Y2Pd2In (C2/c) was studied in DFT-r2SCAN, where its bulk resistivity times mean free path along the axis where the product is largest equals 30.6 ×10⁻¹⁶ Ω m².

CaMgAg4 (P6/mmm) was studied in DFT-r2SCAN, where its bulk resistivity times mean free path along the axis where the product is largest equals 17.6 ×10⁻¹⁶ Ω m².

Within DFT-r2SCAN, ordered RhIn$_{0.5}$Ga$_{0.5}$ (P4/mmm) is found to have a bulk resistivity times mean free path along the axis where the product is largest of 20.2 ×10⁻¹⁶ Ω m².

La$_{4}$Ag$_{3}$Sn (I4/mmm) was studied in DFT-r2SCAN, where its bulk resistivity times mean free path along the axis where the product is largest equals 24.7 ×10⁻¹⁶ Ω m² and its spin polarization P of the electric current equals 10 %.

Zr$_{2}$(PO$_{4}$)$_{3}$ (R$\bar{3}$c) was studied in DFT-r2SCAN, where its bulk resistivity times mean free path along the axis where the product is largest equals 90.7 ×10⁻¹⁶ Ω m² and its spin polarization P of the electric current equals -100 %.

Within DFT-r2SCAN, Ti2NiRu (P4/mmm) is found to have a bulk resistivity times mean free path along the axis where the product is largest of 16.1 ×10⁻¹⁶ Ω m².

Within DFT-r2SCAN, La$_{2}$Pd$_{3}$AgAl$_{4}$ (P$\bar{4}$m2) is found to have a bulk resistivity times mean free path along the axis where the product is largest of 27.0 ×10⁻¹⁶ Ω m².

Ta$_{2}$Ni$_{9}$Al (P4/mmm) was studied in DFT-r2SCAN, where its bulk resistivity times mean free path along the axis where the product is largest equals 46.5 ×10⁻¹⁶ Ω m².

SrPd$_{2}$Sn$_{2}$ (I4/mmm) was studied in DFT-r2SCAN, where its bulk resistivity times mean free path along the axis where the product is largest equals 13.4 ×10⁻¹⁶ Ω m².

TaBS (P-3m1) was studied in r2SCAN+rVV10, where its bulk resistivity times mean free path along the axis where the product is largest equals 956 ×10⁻¹⁶ Ω m².

YRuPd2B (P4/mmm) was studied in DFT-r2SCAN, where its bulk resistivity times mean free path along the axis where the product is largest equals 53.2 ×10⁻¹⁶ Ω m².

Within r2SCAN+rVV10, KAg$_{2}$IrBr$_{8}$ (P$\bar{1}$) is found to have a bulk resistivity times mean free path along the axis where the product is largest of 229 ×10⁻¹⁶ Ω m².

Within r2SCAN+rVV10, Hf$_{2}$SbSe$_{2}$ (R$\bar{3}$m) is found to have a bulk resistivity times mean free path along the axis where the product is largest of 345 ×10⁻¹⁶ Ω m².

Within DFT-r2SCAN, Mg$_{6}$PdAu$_{3}$ (P2$_{1}$/m) is found to have a bulk resistivity times mean free path along the axis where the product is largest of 14.6 ×10⁻¹⁶ Ω m².

Within DFT-r2SCAN, Cr13Mn3 (Amm2) is found to have a bulk resistivity times mean free path along the axis where the product is largest of 23.3 ×10⁻¹⁶ Ω m² and a spin polarization P of the electric current of 26 %.

Mg$_{6}$ZnGa$_{2}$ (C2/m) was studied in DFT-r2SCAN, where its bulk resistivity times mean free path along the axis where the product is largest equals 12.5 ×10⁻¹⁶ Ω m².

Ba$_{2}$Au$_{4}$SnSb$_{3}$ (P$\bar{4}$m2) was studied in r2SCAN+rVV10, where its bulk resistivity times mean free path along the axis where the product is largest equals 51.9 ×10⁻¹⁶ Ω m².

Within DFT-r2SCAN, Sr$_{2}$Pt$_{3}$Ge$_{5}$ (Ibam) is found to have a bulk resistivity times mean free path along the axis where the product is largest of 26.1 ×10⁻¹⁶ Ω m².

Within DFT-r2SCAN, Rb3Zn2F9 (R-3c) is found to have a bulk resistivity times mean free path along the axis where the product is largest of 128 ×10⁻¹⁶ Ω m² and a spin polarization P of the electric current of -100 %.

MgNi$_{14}$Cu (Amm2) was studied in DFT-r2SCAN, where its bulk resistivity times mean free path along the axis where the product is largest equals 9.58 ×10⁻¹⁶ Ω m² and its spin polarization P of the electric current equals 56 %.

Within DFT-r2SCAN, Sc$_{2}$MgCu (P4/mmm) is found to have a bulk resistivity times mean free path along the axis where the product is largest of 15.4 ×10⁻¹⁶ Ω m².

Within DFT-r2SCAN, CaOs$_{2}$P$_{2}$ (I4/mmm) is found to have a bulk resistivity times mean free path along the axis where the product is largest of 22.6 ×10⁻¹⁶ Ω m².

Within DFT-r2SCAN, TaMn$_{2}$ Laves phase is found to have a bulk resistivity times mean free path along the axis where the product is largest of 27.1 ×10⁻¹⁶ Ω m².

Within DFT-r2SCAN, Pd3Pt2Ag (P4/mmm) is found to have a bulk resistivity times mean free path along the axis where the product is largest of 12.2 ×10⁻¹⁶ Ω m² and a spin polarization P of the electric current of 9 %.